clean Si(001)-2×1, band of the Si-Ge stretch of GeH3 bonded to Si (mixed with the motion of the slab's own bonds; one mode per cell) at the reacting site after the step GeH4(g) → GeH3* + H* (at the two atoms of one dimer (bare Si and bare Sn)), 2.4 nm² cell | r2SCAN+rVV10 (remark: the product may have lower forms; less sure, as it couples to atoms that were held) | contrib. of named motion to band: 58 %